DFT results

Q: What does GGA-PBEsol give for Br substituting for Se (Br_Se) (site 1 of 4) in rhombohedral Zn3In2Se6 in R3 (1 in 18)?
A: The substitution energy is 0.73 eV.

Q: What does PET-OMat-S (machine-learned potential) give for Si substituting for Au (Si_Au) in cubic AuIn2 in Fm-3m (1 in 8)?
A: The substitution energy is 1.45 eV.